Simulation summary

When the reaction O-H* + MoOF4 → O-MoOF3* + HF on methylated amorphous SiO2 as a model for SiOCH, with 2.8 Si–CH3 nm⁻² and 1.4 OH nm⁻² (1.45 nm² surface unit cell, gas-phase pressure of 10 Pa) is calculated with transition-state theory on r²SCAN+rVV10 (remark: not checked against measurements; one patch of a glass that a learned potential made; the slab may have a lower form), the Arrhenius activation energy for product desorption into the gas phase at 250 °C is 0.51 eV, the log10 of the pre-exponential factor for product desorption in s⁻¹ at 250 °C is 16.2 and the log10[k_des(product) (s⁻¹)] at 250 °C is 11.3.